{"compound": "pharmacolite (CaHAsO4·2H2O)", "method": "r²SCAN", "remark": "signs depend on the cell's orientation", "second-harmonic coefficient (d33) [pm/V]": 0.76, "second-harmonic coefficient (d31) [pm/V]": -0.53, "second-harmonic coefficient (d32) [pm/V]": 0.38, "second-harmonic coefficient (d11) [pm/V]": 0.12, "second-harmonic coefficient (d12) [pm/V]": -0.11, "second-harmonic coefficient (d13) [pm/V]": 0.06}
{"compound": "InSe3", "space_group": "P1", "method": "r²SCAN", "remark": "signs depend on the cell's orientation", "second-harmonic coefficient (d11) [pm/V]": -50.1, "second-harmonic coefficient (d33) [pm/V]": -42.0, "second-harmonic coefficient (d32) [pm/V]": -39.1, "second-harmonic coefficient (d22) [pm/V]": 32.4, "second-harmonic coefficient (d31) [pm/V]": 25.7, "second-harmonic coefficient (d23) [pm/V]": 22.8}
{"compound": "Zr2ON2", "space_group": "P1", "method": "r²SCAN", "remark": "signs depend on the cell's orientation", "second-harmonic coefficient (d32) [pm/V]": 0.66, "second-harmonic coefficient (d14) [pm/V]": 0.50, "second-harmonic coefficient (d31) [pm/V]": 0.21, "second-harmonic coefficient (d16) [pm/V]": 0.04}
{"compound": "AsTeS2", "space_group": "P1", "method": "r²SCAN", "remark": "signs depend on the cell's orientation", "second-harmonic coefficient (d22) [pm/V]": -60.8, "second-harmonic coefficient (d33) [pm/V]": -27.8, "second-harmonic coefficient (d32) [pm/V]": -27.4, "second-harmonic coefficient (d23) [pm/V]": 13.4, "second-harmonic coefficient (d13) [pm/V]": -13.1, "second-harmonic coefficient (d11) [pm/V]": -11.5}